Calculated properties

According to r2SCAN + T-matrix and Boltzmann transport, the copper interstitial (Cu_{i}) in β-silicon carbide (+1 charge state, 1 × 10²⁰ defects per cm³, excluding phonon scattering by free carriers) (remark: this method missed its lab check on dopants that give free carriers; the defect's scattering is probably a little low) has a mean defect scattering rate of 2 THz phonons of 0.61 ns⁻¹, a mean defect scattering rate of 3 THz phonons of 5.9 ns⁻¹, a mean defect scattering rate of 4 THz phonons of 80 ns⁻¹, a mean defect scattering rate of 6 THz phonons of 110 ns⁻¹, a mean defect scattering rate of 8 THz phonons of 61 ns⁻¹ and a mean defect scattering rate of 12 THz phonons of 74 ns⁻¹.

At the r2SCAN + T-matrix and Boltzmann transport level, Sn on Ga's site in beta-Ga2O3 (C2/m) (octahedral Ga site, charge +1, no free-carrier scattering, 1e20 defects/cm³) (remark: this method missed its lab check on dopants that give free carriers; the defect's scattering is probably a little low; the longest shear waves are probably too slow) shows a mean defect scattering rate of 1 THz phonons of 0.091 ns⁻¹.